First-principles data

Formula & Space group & Case & Theory & Result \\
\hline
GaSb doped to 10^20.03 cm⁻³ with zinc, grown at 675 °C in 10^−3 bar of hydrogen with the anion chemical potential a fraction 0.85 of the way from the anion-poor to the anion-rich limit, and subsequently annealed at 400 °C & - & - & HSE (33% exact exchange) defect energies in mass action & log10 of the holes per cm³ 20.03; supersaturation -0.312 eV \\
GaBeAsI(0001) surface & P$\bar{3}$m1 & - & r²SCAN+rVV10 & semilocal ionisation energy 3.14 eV; semilocal electron affinity 2.28 eV \\
AcCuO2 & R-3m & - & r2SCAN & formation energy -2.5 eV per atom \\
NiWP(111) surface & Pnma & spin polarization neglected & r2SCAN & work function 4.5 eV \\
LuCoSn & Pnma & (101) surface & RPBE & adsorption energy of whole N2 in RPBE -1.02 eV \\
β-gold monoselenide & C2/m & - & r²SCAN+rVV10 & barrier to sliding 6.11 meV/Å² \\
ordered Rb$_{0.5}$K$_{0.5}$I & Fm$\bar{3}$m & - & r²SCAN+rVV10 & magnetic moment 0.0 μB per atom \\
HfGeSe & P4/nmm & - & HSE06 & calculated band gap 0.0 eV \\